First-principles data

Si(110), with one H on each top Si atom, then modified (H replaced by F: 4.8 per nm²), recoil ejection of SiF from the surface, kick along the outward normal to the group SiF as a whole, which has 3 Si-Si bonds to the surface and whose Si lies 1.29 Å below the highest atom, 1.25 nm² cell at 0 K, one trajectory after a recoil of 9.502 eV by r2SCAN molecular dynamics => force pulling the SiF fragment back toward the surface at 101.49 fs 0.93 eV/Å